With PET-OMat-S (machine-learned potential), we obtain for cubic LaAlO₃ [Pm3̄m] (+1.6% [111] uniaxial strain, lateral dimensions fixed) an energy relative to the unstrained cell of 3.348 meV/atom and a uniaxial stress, positive in tension of 5.954 GPa.

Calculations on Al2B3N2P3 [Cm] (+1.5% uniaxial strain along [010]) with DFT (LDA) (remark: doubtful) yield an energy relative to the unstrained cell of 2.404 meV/atom.

With MACE-MPA-0 (machine-learned potential), we obtain for WMoAl10 [P312] (+2% uniaxial strain along [11-20], other dimensions held) an energy relative to the unstrained cell of 4.314 meV/atom and a uniaxial stress, positive in tension of 4.471 GPa.

With PET-OMat-S (machine-learned potential), we obtain for the Er-Ni-Ag compound ErNi₄Ag [F4̄3m] ((001) biaxial strain, ε = -1%) an energy relative to the unstrained cell of 1.943 meV/atom and a mean in-plane stress, positive in tension of -2.274 GPa.